Calculated properties

2-atom Pd cluster on bare Ti-terminated TiN(111), lowest total energy among the structures sampled, no cluster-surface reaction | PBEsol (remark: the same calculation in r2SCAN+rVV10 missed its lab check; includes a change of the slab's own moment; the slab's magnetism may be an artefact) | ΔE per atom relative to bulk metal: -0.67 eV | energy released per atom on forming the adsorbed cluster from free gas-phase atoms (positive if exothermic): 5.12 eV
LiTaO$_{3}$ [R3c], LiNbO$_{3}$-type, (0001)[$\bar{1}$100] shear, other stress components relaxed | RPBE (remark: not checked against measurements; the functionals may not fail in the same way; in r2SCAN an instability sets in before the peak) | shear strain (engineering) at peak stress: 11.3 %
gas-phase reaction GaH3 + H2O → GaH2(OH) + H2 | PBE0-D3(BJ) (remark: not checked against measurements; the barrier from the reactants' complex may be much higher) | one-step enthalpic barrier at 298 K, measured from the isolated reactants: 36.2 kJ/mol | entropy of the transition state relative to the separated reactants at 298 K and 1 bar, single step: -129 J/(mol K)
gas-phase dissociation SiH3(NMe2) → SiH2(NMe2) + H | r2SCAN-D4//ωB97X-D3(BJ) (remark: not checked against measurements) | 0 K bond dissociation energy: 3.55 eV
In-Zn-O in the amorphous phase (In:Zn at. ratio 1:1), In atom (neighbours O at 2.01, 2.08, 2.27 and 2.28 Å; H at 1.87 Å; nearest metal Zn at 2.99 Å; 1.87 Å from the defect) at an O vacancy holding one H (charge +1; as H on metal; the missing O was bonded to 4 In; nearest metals In at 2.1 Å, In at 2.2 Å, In at 2.2 Å, In at 2.4 Å and Zn at 3.5 Å) | LAK ΔSCF on r2SCAN geometries (remark: not checked against measurements; a learned potential made the glass; without the cell's charged background, about 0.2 eV higher per unit of positive charge) | ΔE$_{B}$(In 3d) with respect to the pristine-film In average: 0.16 eV
OH-terminated monoclinic HfO$_{2}$(001) (7.6 bridging OH nm⁻²), band of the bend of OH bonded to two Hf (the 3rd highest in wavenumber of 3 such; 3 modes per cell) at the reacting site before the step O-H* + HfCl4 → O-HfCl3* + HCl, 1.1 nm² surface cell | r2SCAN+rVV10 (remark: such values missed their lab check in r2SCAN+rVV10; less sure, as it couples to atoms that were held) | ν̃_harm of the band's lowest-wavenumber component: 622 cm-1 | harmonic vibrational frequency of the band's highest mode: 643 cm-1 | harmonic wavenumber for polarization perpendicular to the surface: 634 cm-1 | harmonic wavenumber for an electric field parallel to the surface: 629 cm-1
Au adatom on a free-standing 1T-HfS$_{2}$ monolayer containing a single top-layer S vacancy | HSE06+rVV10 on r2SCAN+rVV10 geometries (remark: the same calculation in r2SCAN+rVV10 missed its lab check) | E$_{bind}$ at the most favourable binding site, free-atom reference, positive when bound: 4.51 eV | E$_{TS}$ (through-sheet penetration, free atom = 0): -0.49 eV | energy at the global minimum site vs. adatom on the pristine sheet: -3.50 eV | relative energy of the pass-through transition state (zero: adatom on pristine sheet): 0.52 eV
HF on bare low-quartz SiO$_{2}$(0001) with siloxane bridges, coverage 0.70 × 10¹⁴ cm⁻², molecular state | r2SCAN+rVV10 (remark: not checked against measurements) | electronic adsorption energy ΔE$_{ads}$, exothermic negative: -0.26 eV
β-Si$_{3}$N$_{4}$, zinc at the silicon position (ZnSi), most stable geometry for each charge state | r2SCAN (remark: the supercell may bias an open shell's anisotropy; not checked against measurements) | strain derivative of the defect formation energy, dE_f/dε, for biaxial tension in the (001) plane, q = -1, E$_{F}$ at the VBM: -241 meV/% | lowest slope of formation energy vs. tensile strain among defect orientations, uniaxial stress along [100], charge -1, Fermi level at the valence band maximum: -101 meV/% | strain coefficient of the formation energy (tension positive) for uniaxial loading along [100] with free lateral relaxation, most positive over orientations, charge -1, Fermi level at E$_{V}$: -22 meV/%
bare Ru(0001), reaction [C6H17N2Si]* + CoCp(CO)2 → [C6H17N2Si]Co(C5H5)(CO)* + CO (CoCp(CO)2 = dicarbonyl(cyclopentadienyl)cobalt) at a full inhibitor layer of bis(dimethylamino)dimethylsilane (bound by SiMe2(NMe2)2 → SiC6H17N2* + ½ H2; 1.9 per nm²), 1.57 nm² cell, gas at 10 Pa | transition-state theory on r2SCAN+rVV10 (remark: not checked against measurements; its electronic state is in doubt; with estimated vibrations) | log10 of the frequency factor for reaction of the adsorbed molecule in s⁻¹ at 250 °C: 11.6 | log10 of the first-order rate constant for reaction of the adsorbed species, in s⁻¹, at 250 °C: -5.8
180° domain wall on (010) in polar orthorhombic (Pca21) Hf$_{0.5}$Zr$_{0.5}$O$_{2}$, with the tetragonal pattern kept and the polar layers shifted by half a cell, cations ordered in planes that alternate along c, at -3% biaxial strain across the polar axis | r2SCAN+rVV10 (remark: not checked against measurements) | calculated electronic band gap (of a single domain, on the supercell's k-mesh): 4.49 eV | calculated electronic band gap (with the walls, on the supercell's k-mesh): 4.41 eV | ΔE$_{v}$ (relative to single domain): 0.09 eV | conduction band edge energy referenced to the single-domain conduction band edge: 0.00 eV
GaAl$_{7}$N$_{8}$ [Cm], tin at the gallium position (SnGa), atomically ordered alloy | r2SCAN (remark: this charge state isn't settled) | nearest-neighbour Sn–N distance, charge state 0: 2.12 angstrom | Sn off-site displacement, q = 0: 0.07 angstrom | nearest-neighbour Sn–N distance, charge state -1: 2.14 angstrom | Sn off-site displacement, q = -1: 0.07 angstrom